Computed values

Al12W (Im-3, no. 204), (211) surface / r2SCAN / surface energy per unit area 1.3 J/m²
CdI2-type magnesium iodide, (01-13) surface / r2SCAN+rVV10 / surface energy per unit area 0.2 J/m²